First-principles data

We ran optB88-vdW on rev-vdW-DF2 geometries on an ordered monolayer of the carboxylic acid C7H5F9O2 (R-COOH → RCOO* + ½ H2, R = 1H,1H,2H,2H-perfluorohexyl) on clean RuAl(110) (packing density 2.28 molecules/nm², 2 per supercell) (remark: this kind of calculation missed its lab check; r2SCAN+rVV10's magnetism here may be an artefact; such changes were mostly too negative; noisy by about 0.05 eV) and found that its work function change upon coating is -0.07 eV.

We ran optB86b-vdW on an antiparallel bilayer of GaSe-type AlSe in AbbA AccA stacking (stacking order: bottom → top, anions: uppercase) (remark: not checked against measurements; sensitive to the choice of valence shells) and found that its energy vs. the AbbA BaaB stacking is 63.69 meV per unit cell and its interlayer spacing d (between the facing atomic planes) is 3.854 Å.

When Y at the Cu(111)/α-quartz SiO₂(0001) coincidence interface with O-terminated SiO₂ (one solute atom per 0.66 nm², with SiO₂ strained 2.8% and 2.8% to fit a 4:1 surface-cell match at 0° rotation) is calculated with RPBE (remark: not checked against measurements; an idealized interface, with no sites tried inside the SiO2; may depend strongly on the coverage), the E_seg at the most favorable segregation site, relative to a substitutional site in bulk Cu (negative if bound) is -4.68 eV.

When the etch step (*Ge)GeCl3 → *GeCl + GeCl2(g) (GeCl2 leaving; once the site has reacted with 2 HCl) on Ge(111) with a monolayer of H (one on each outermost Ge atom) (cell area 1.25 nm²) is calculated with r2SCAN+rVV10, the ZPE correction to the activation barrier is -0.03 eV.

We ran RPBE on carborundum [No. 216] (pure shear stress on the (001) plane in the [100] direction) (remark: not checked against measurements; the crystal gives way abruptly) and found that its critical engineering shear strain at the stress peak is 35.9 %.

When the rupture of the Si–N bond of Si(OSiH₃)₃-NHSiH₃ (a model cluster for silicon oxynitride) by a water molecule with the aid of NH₃ in aqueous solution (associative pathway, 3 additional explicit waters, etchant concentration 1 mol/L) is calculated with ωB97M-V/C-PCM//B3LYP-D4 (remark: this method missed its lab check), the G_rel of the 4th TS (Si–N bond-breaking step, 25 °C, separated reactants as reference) is 33.5 kJ/mol and the relative Gibbs energy of the post-reaction complex (25 °C, separated reactants as zero) is 6.3 kJ/mol.

We ran r²SCAN on an O atom (bonded to 3 Ga; 2.84 Å from the defect) at interstitial H (charge -1; as a hydroxyl; nearest metals Zn at 2.4 Å, Ga at 2.5 Å, Ga at 2.6 Å, Zn at 2.6 Å and Ga at 2.9 Å) in amorphous GaZnO_x (Ga/Zn = 1/1) (remark: such values missed their lab check; a learned potential made the glass; metals trap two of the electrons) and found that its ¹⁷O quadrupole coupling constant (C_Q) is 5.96 MHz and its EFG tensor asymmetry is 0.37.

We ran HSE06 (partly with r2SCAN force constants) + T-matrix and Boltzmann transport on a substitutional Co impurity at the In site in bixbyite diindium trioxide (S₆-symmetric In site, q = +1, 1 unpaired electron(s), no free-carrier scattering, 1×10²⁰ cm⁻³) (remark: the same calculation in r2SCAN missed its lab check on dopants that give free carriers; the defect's scattering is probably a little low; leaves out scattering by the defect's spin or reorientation; the change in the bonds probably reaches beyond the atoms calculated) and found that its average rate of phonon scattering by defects at 0.5 THz from bond-stiffness changes alone is 0.0083 ns⁻¹, its average rate of phonon scattering by defects at 1 THz from bond-stiffness changes alone is 0.12 ns⁻¹, its average rate of phonon scattering by defects at 1.5 THz from bond-stiffness changes alone is 0.62 ns⁻¹, its average rate of phonon scattering by defects at 2 THz from bond-stiffness changes alone is 2.3 ns⁻¹, its average rate of phonon scattering by defects at 3 THz from bond-stiffness changes alone is 23 ns⁻¹ and its average rate of phonon scattering by defects at 4 THz from bond-stiffness changes alone is 49 ns⁻¹.

When an O atom (bonded to 2 In and 1 Zn; 2.66 Å from the defect) at interstitial H (charge -1; as H on metal; nearest metals In at 1.8 Å, In at 1.9 Å, Zn at 2.2 Å, Zn at 3.5 Å and In at 3.5 Å) in amorphous InZnO_x (In/Zn = 5/1) is calculated with r²SCAN (remark: not checked against measurements; a learned potential made the glass; usually not the lowest form at this charge; without the cell's charged background, about 0.2 eV higher per unit of positive charge; with the core hole its sign may differ), the initial-state contribution to the O 1s binding energy shift from the average over O atoms in the defect-free film is -0.02 eV and the initial-state O 1s core-level binding energy shift relative to the same atom in the defect-free structure is 0.01 eV.

When an ordered monolayer of the aminosilane C22H49NSi (O-H* + R-SiMe2(NMe2) → O-SiMe2R* + HNMe2, R = octadecyl) on hydroxylated monoclinic HfO₂(001) surface carrying 7.6 bridging OH per nm² (packing density 2.53 molecules/nm², 2 per supercell) is calculated with BEEF-vdW on rev-vdW-DF2 geometries (remark: this kind of calculation missed its lab check; such changes were mostly too negative), the coating-induced work function change Δφ from the vacuum level shift under flat-band conditions is -0.30 eV.

We ran r2SCAN on HSE06 geometries on the Y–Y complex (Y(Zr)–Y(Zr)) in zircon (ZrSiO₄) (charge -1, spin 1/2, about Cs symmetry, nucleus: O with 1 Si at 1.68 Å and 2 Y at 2.34 to 2.47 Å, with the most spin) (remark: in a test radical the isotropic part was over 25% off the all-electron value) and found that its ¹⁷O Fermi contact term is -64.6 MHz and its uniaxial hyperfine constant b of the oxygen-17 nucleus (A∥ = a + 2b) is -86.3 MHz.

We ran r²SCAN on Li substituting for Zn at the Zn core of a 30° Shockley partial in zinc monosulfide [No. 216] (Burgers vector 1/6⟨112⟩, line along ⟨110⟩, glide plane (111), core structure: glide set, unreconstructed, one defect per 15.2 Å of line) (remark: this method missed its lab check in Si; includes the potential of a charged line, which depends on the cell) and found that its Eb to the dislocation (Eb > 0 attractive), EF − E_VBM = 0.99 eV is 0.87 eV and its Eb to the dislocation (Eb > 0 attractive), EF − E_VBM = 1.88 eV is 0.87 eV.